Computed values

When the reaction O-H* + SiHMe3 → O-SiMe3* + H2 (first ligand exchange) on α-cristobalite SiO2(101) with a single-silanol density of 4.9 nm⁻² (periodic cell with a 1.63 nm² cross section) is calculated with RPBE//r2SCAN+rVV10 (remark: r2SCAN+rVV10 missed its lab check on barriers), the forward barrier from the adsorbed state is 1.77 eV, the ETS relative to the separated reactants is 1.93 eV, the reverse activation barrier Ea,r with respect to the adsorbed products is 2.56 eV and the overall energy barrier including desorption (largest rise from any state to a subsequent one) is 1.93 eV.